First-principles data

ωB97X-D3(BJ) predicts that the reactant complex of the gas-phase protolysis WO(NH2)3F + NH3 → WO(NH2)4 + HF (singlet) has a W-F distance (bond that the reaction breaks) of 1.99 Å, a W-F Mayer bond order (bond that the reaction breaks) of 0.75, a H-N distance (bond that the reaction breaks) of 1.01 Å, a H-N Mayer bond order (bond that the reaction breaks) of 0.96, a W-N distance (bond that the reaction forms) of 2.35 Å and a W-N Mayer bond order (bond that the reaction forms) of 0.37.